DFT results

Compound; Symmetry; Functional; Net magnetic moment [μB/atom]
Cs2TlLaI6; Fm-3m; HSEsol; 0.00
HfGe; Fm-3m; r2SCAN+rVV10; 0.00
LuRu2; Fd-3m; r²SCAN; 0.10
ZnFeVO4; Imma; r2SCAN+U; 0.43